Calculated properties

added Si atom in a-TiSi, relaxed from the largest voids, mean over sites by r²SCAN (remark: a learned potential made the glass) => Q_B(Si) at the TS of the lowest-E_a hop -0.76 e, V_Bader(Si) at the lowest-barrier saddle point 17.1 Å³, local magnetic moment of Si at the transition state of the lowest-barrier jump 0.0 μB, shortest interatomic distance to Si at the saddle point of the minimum-barrier jump 2.31 Å
Si2N2O in Cmc21, N vacancy (VN), charge -1, atom: Si with 1 O at 1.65 Å, 2 N at 1.75 to 1.81 Å and 1 Si at 2.46 Å, 1.8 Å from the defect by r²SCAN (remark: the vacancy's electrons may be shared out unevenly) => ground-state q_Bader(Si) 1.90 e, Si Bader charge variation ΔQ with respect to the perfect lattice -1.23 e
clean (001) face of TiSi2 in the C54 structure, surface Si atom (bonded to 2 Si and 4 Ti, and to 2 Si of the adsorbate; 0.1 Å above the adsorbate-free surface's top heavy atom) beside intact adsorbed Si2H6, coverage 0.64 per nm² by r2SCAN on r2SCAN+rVV10 geometries (remark: the thin slab distorts; the surface is metastable, as it has a lower form; partly dissociated, with a bond stretched by over 18%; at best metastable, as a reacted form is lower) => ground-state partial charge on Si from Bader analysis -0.26 e, Bader charge of Si with the core hole (hole charge included) -1.19 e
4H-SiC in P63mc, B on Si's site next to F on C's site, 4H polytype, charge 0, on the C site with 4 Si at 1.89 Å and the Si site with 4 C at 1.89 to 1.90 Å, atom: Si with 1 F at 1.64 Å and 3 C at 1.83 to 1.85 Å, 1.6 Å from the defect by r²SCAN => ground-state q_Bader(Si) 2.86 e, Si Bader charge variation ΔQ with respect to the perfect lattice 0.12 e
(101) surface of α-cristobalite SiO2 with Si-CH3 groups at a coverage of 4.9 nm⁻², surface Si atom (bonded to 3 O, and to C of the adsorbate; 2.2 Å below the adsorbate-free surface's top heavy atom) beside reacted hexafluorobutadiene (turned into C5H3F6 (with CH3 from the slab, on Si)), coverage 0.61 per nm² by r2SCAN on r2SCAN+rVV10 geometries (remark: other products may be lower) => ground-state partial charge on Si from Bader analysis 3.13 e, Bader charge of Si with the core hole (hole charge included) 3.01 e
clean RuAl(110) surface, Si atom (bonded to H and 3 N) of intact adsorbed SiH(NMe2)3, coverage 1.00 per nm² by r2SCAN on r2SCAN+rVV10 geometries (remark: at best metastable, as a reacted form is lower) => ground-state partial charge on Si from Bader analysis 2.93 e
NbN in P-6m2, Si substituting for Nb (SiNb) by r²SCAN => partial charge on silicon from Bader analysis 1.19 e, local magnetic moment on Si 0.0 μB, relaxation volume -1.2 Å³, d_min(Si-N) 1.97 Å
bare (100)-oriented silicon surface with asymmetric dimers in a primitive (2×2) pattern, surface Si atom (bonded to 3 Si, and to C of the adsorbate; 0.3 Å below the adsorbate-free surface's top heavy atom) beside reacted Si(OEt)4 (split into C6H15O3Si (on Si) and C2H5O (on Si)), coverage 0.85 per nm² by r2SCAN on r2SCAN+rVV10 geometries (remark: other products may be lower) => ground-state partial charge on Si from Bader analysis 0.57 e, Bader charge of Si with the core hole (hole charge included) -0.76 e